Crystal; Symmetry; Case; Theory; Remark; Oxygen-17 hyperfine interaction tensor eigenvalue closest to zero [MHz]; Intermediate-magnitude principal value of the ¹⁷O hyperfine tensor [MHz]; Principal component of A(¹⁷O) with the largest absolute value [MHz]; Core-polarization contribution to the ¹⁷O isotropic hyperfine coupling constant [MHz]
monoclinic hafnia; -; Zr_Hf-W_Hf complex, charge 0, spin 1, about C1 symmetry, nucleus: O with 1 Zr at 2.04 Å, 1 W at 2.05 Å and 1 Hf at 2.11 Å, 2.05 Å from the atom with the most spin; HSE06; -; 2.92; -3.35; 7.58; 2.31
bixbyite In2O3; Ia-3; C on O's site next to Ti on In's site, charge +2, spin 1/2, on the In site with 6 O at a mean 2.19 Å, about C1 symmetry, nucleus: O with 1 C at 1.37 Å and 1 Ti at 2.00 Å, 1.37 Å from the atom with the most spin; HSE06; -; 8.49; 11.7; -80.6; 25.7
monoclinic gallium(III) oxide; -; point defect Rh_Ga, charge +1, spin 1/2, on the Ga site with 6 O at a mean 2.00 Å, about Cs symmetry, nucleus: O with 2 Ga at 1.88 Å and 1 Rh at 1.93 Å, 1.93 Å from the atom with the most spin; HSE06; -; 8.23; 8.40; -71.5; 22.1
B1 magnesia; -; V_O-B_Mg complex, charge +2, spin 1/2, about Cs symmetry, nucleus: O with 6 Mg at 2.07 to 2.15 Å, 3.69 Å from the atom with the most spin; HSE06; -; -15.6; -15.6; -24.3; 1.96
alpha-aluminum oxide; -; Si_Al-C_O complex, charge 0, spin 1/2, about C1 symmetry, nucleus: O with 4 Al at 1.85 to 1.97 Å, 2.74 Å from the atom with the most spin; HSE06; -; -19.2; -19.2; -34.8; 3.75
monoclinic zirconium dioxide; -; point defect Mo_Zr, charge 0, spin 1, about C1 symmetry, nucleus: O with 1 Mo at 2.02 Å and 2 Zr at 2.07 to 2.17 Å, 2.02 Å from the atom with the most spin; HSE06; -; -0.45; 2.56; -6.39; 1.47
HZO; Pc, monoclinic; H_i-Sc_Hf complex, polar orthorhombic phase, Hf and Zr in alternate (001) planes, charge -1, spin 1/2, about C1 symmetry, nucleus: O with 1 H at 1.00 Å, 1 Sc at 2.16 Å, 1 Zr at 2.24 Å and 1 Hf at 2.28 Å, 3.42 Å from the atom with the most spin; HSE06; this charge is never the stable one; -65.4; -65.8; -95.4; 6.96
quartz (silicon dioxide); P3221, trigonal; Cu_i-S_O complex, charge 0, spin 1/2, about C1 symmetry, nucleus: O with 2 Si at 1.61 to 1.66 Å, 2.86 Å from the atom with the most spin; HSE06; this charge is never the stable one; -52.3; -53.4; -105; 13.4